Simulation summary

HISS gives the oxygen vacancy with an added hydrogen atom near the interface of amorphous Al$_2$O$_3$ deposited on β-Ga$_2$O$_3$($\bar{2}$01) (5.0 Å deep in a-Al$_2$O$_3$, measured from interface 1) (remark: one site in one model; shallow levels aren't counted; the passivant doesn't stay bonded at the defect) a stable charge with the Fermi level at the VBM of β-Ga$_2$O$_3$ of 3 e and a thermodynamically stable charge state with Fermi level at the conduction band edge of β-Ga$_2$O$_3$ of 1 e.